At the r2SCAN level, the Σ41 (540)[001] symmetric tilt grain boundary in fcc Cu (remark: a lower structure may exist; may depend on the cell's size) shows a minimum Cu-Cu internuclear distance of 2.29 angstrom.